Within HSE06, tetragonal (P42/nmc) Hf0.5Zr0.5O2 with Ge on 6.25% of the cation sites and Ti on 6.25% of the cation sites (stress-free, one quasi-random Hf14Zr14Ge2Ti2O64 cell) (remark: not checked against measurements; the tetragonal cell is distorted, and is tetragonal only on average) is found to have a shortest edge length of the pseudo-cubic unit cell of 5.056 Å, an intermediate pseudocubic lattice parameter of 5.082 Å and a long-axis lattice parameter of the pseudocubic cell of 5.264 Å.
Within LDA, tantalum and nitrogen co-doped monoclinic HfO$_2$ (P21/c) with cation-site and anion-site dopant fractions of 12.5% and 6.25% respectively (σ = 0, single SQS configuration, Hf$_{28}$Ta$_4$O$_{60}$N$_4$) (remark: not checked against measurements) is found to have a shortest edge length of the pseudo-cubic unit cell of 5.037 Å, an intermediate pseudocubic lattice parameter of 5.116 Å and a long-axis lattice parameter of the pseudocubic cell of 5.219 Å.